Simulation summary

- YSc3In2N6 (P-3m1), neutral Sc_In, 36-atom cell, μi = μi(pure element): DFT (LDA) (remark: doubtful: it includes the strain energy of another functional's geometry) E_form -4.31 eV
- Al6AsSb5 (Cm), neutral Sb_Al (site 3 of 6), 48-atom cell, μi = μi(pure element): DFT-r2SCAN E_form 2.09 eV
- Ca8PdAu5 (I-4), neutral N_i, 28-atom cell, μi = μi(pure element): MS-B86bl (remark: doubtful: it includes the strain energy of another functional's geometry) E_form 0.00 eV
- Au4Ga3Sn3 (P3m1), neutral Ga-on-Au antisite (site 2 of 4), 40-atom cell, from the pure elements: DFT (LDA) (remark: doubtful: it includes the strain energy of another functional's geometry) E_form 0.35 eV
- In2GaP3 (Pmn2_1), neutral O_i, 24-atom cell, μi = μi(pure element): DFT-PBEsol E_form -1.54 eV
- BaAuIn2Ge (I4mm), neutral V_Au, 25-atom cell, μi = μi(pure element): rev-vdW-DF2 (remark: doubtful: it includes the strain energy of another functional's geometry) E_form 1.26 eV
- In2Ga3P4As (Imm2), neutral P vacancy (site 2 of 4), 30-atom cell, from the pure elements: DFT-HSE06 (remark: doubtful: it includes the strain energy of another functional's geometry) E_form 2.73 eV
- MgGa2 (Fd-3m), neutral V_Ga, 48-atom supercell, Ga-rich conditions: DFT-r2SCAN (remark: doubtful) E_form -0.33 eV
- Pd2ZnIn (P4/mmm), neutral In vacancy, 32-atom cell, from the pure elements: PET-OMAD-S (machine-learned potential) E_form 1.13 eV
- MgZn3SSe3 (P3m1), neutral V_Zn (next to 4 Se), 32-atom cell, μi = μi(pure element): DFT-HSE06 (remark: doubtful: it includes the strain energy of another functional's geometry) E_form 4.61 eV
- Mg3HfPd4 (P4/mmm), neutral V_Hf, 32-atom cell, μi = μi(pure element): BEEF-vdW E_form 1.80 eV
- RbMg4Sb3 (R-3m), neutral V_Mg (4-fold site), 32-atom cell, μi = μi(pure element): DFT (LDA) (remark: doubtful: it includes the strain energy of another functional's geometry) E_form 1.88 eV
- MgPdGa (P-6m2), neutral Pd vacancy, 36-atom cell, from the pure elements: OFR2 (remark: doubtful: it includes the strain energy of another functional's geometry) E_form 2.05 eV
- InCoSb (F-43m), neutral In interstitial, 24-atom cell, from the pure elements: DFT (LDA) (remark: doubtful: it includes the strain energy of another functional's geometry) E_form 2.02 eV
- Hf3NbAl8 (R3m), neutral V_Hf (next to 12 Al and 4 Hf), 48-atom cell, μi = μi(pure element): DFT-HSE06 (remark: doubtful: it includes the strain energy of another functional's geometry) E_form 3.05 eV
- MgZr4InC2 (P-6m2), neutral In vacancy, 32-atom cell, from the pure elements: DFT (LDA) (remark: doubtful: it includes the strain energy of another functional's geometry) E_form 2.84 eV
- Ga2AlP3 (Cm), neutral Al_i, 36-atom cell, μi = μi(pure element): SevenNet-l3i5 (machine-learned potential) E_form 1.91 eV
- Ga2Al6As5Sb3 (Cm), neutral V_Sb (site 1 of 3), 48-atom cell, μi = μi(pure element): DFT-HSE06 (remark: doubtful: it includes the strain energy of another functional's geometry) E_form 3.48 eV
- MgY2GeO6 (R-3), neutral Ge-on-Mg antisite, 40-atom cell, from the pure elements: PET-OMat-S (machine-learned potential) E_form 4.72 eV
- ordered LaP0.8Sb0.2 (C2/m), neutral V_P (site 1 of 2), 30-atom cell, μi = μi(pure element): DFT-HSE06 (remark: doubtful: it includes the strain energy of another functional's geometry) E_form 3.28 eV
- Zn7SSe6 (Imm2), neutral S_Se (site 2 of 3), 28-atom cell, μi = μi(pure element): rev-vdW-DF2 (remark: doubtful: it includes the strain energy of another functional's geometry) E_form -0.43 eV
- Ca3ZnAl3Ge2 (P-62m), neutral Al_Ge, 27-atom cell, μi = μi(pure element): DFT-r2SCAN E_form 1.10 eV
- Ti2NbRu6Al3 (C2/m), neutral Al_Ti, 24-atom cell, μi = μi(pure element): DFT-HSE06 (remark: doubtful: it includes the strain energy of another functional's geometry) E_form 0.54 eV
- SrCaNI (P-6m2), neutral V_I (next to 6 Sr), 32-atom cell, μi = μi(pure element): vdW-DF-cx (remark: doubtful: it includes the strain energy of another functional's geometry) E_form 4.58 eV